## rhombohedral Pb<sub>5</sub>Se<sub>2</sub>Te<sub>3</sub> [#166], (11-20) slab, 8.9 Å thin film
HSE06 results
ionization potential: 5.04 eV

## Ga2Al2PSb3 [Cm], (010) surface, 8.4 Å film
r²SCAN results
ionization potential: 5.09 eV

## triclinic ReSeTe [#2], 2D sheet, 2-layer stack
r2SCAN+D3(BJ) results
ionization potential: 5.01 eV

## trigonal Mg<sub>2</sub>MnI<sub>6</sub> [#162], 2D sheet, layer number N = 1
HISS results
ionization potential: 7.18 eV

## rhombohedral cesium hexafluoroaurate(V) [#148], (11-20) slab, 4.0 Å thin film
HISS results
ionization potential: 11.26 eV

## trigonal Cs<sub>2</sub>LaAgI<sub>6</sub> [#164], (10-10) slab, 21.7 Å thin film
r²SCAN results
ionization potential: 5.30 eV

## rhombohedral InBiTe<sub>2</sub> [#166], (11-20) slab, 9.0 Å thin film
r²SCAN results
ionization potential: 4.24 eV

## orthorhombic WSSe [#58], 2D sheet, 2-layer stack
rev-vdW-DF2 results
ionization potential: 5.33 eV

## rhombohedral ZrSHBr [#160], 2D sheet, layer number N = 1
HSEsol results
remark: doubtful
ionization potential: 7.30 eV

## LiSnBr3, sheet
r²SCAN results
ionization potential: 6.66 eV

## monoclinic CsAlSe<sub>2</sub> [#15], (0 0 1) slab, 16.6 Å thin film
MVS results
ionization potential: 5.54 eV

## monoclinic PdSnS<sub>4</sub> [#10], 2D sheet, 2-layer stack
r²SCAN results
ionization potential: 6.55 eV

## trigonal AlB<sub>3</sub>P<sub>2</sub>As<sub>2</sub> [#156], (11-20) slab, 8.4 Å thin film
v2-sregTM results
ionization potential: 5.05 eV

## monoclinic calcium pyrotantalate [#12], (1 1 0) slab, 16.3 Å thin film
PBEsol results
ionization potential: 6.61 eV

## Al5P2Sb3 [R3m], (11-20) surface, 8.3 Å film
LDA results
ionization potential: 5.26 eV

## tetragonal CsLiI<sub>2</sub> [#129], (0 0 1) slab, 10.5 Å thin film
PBEsol results
ionization potential: 5.37 eV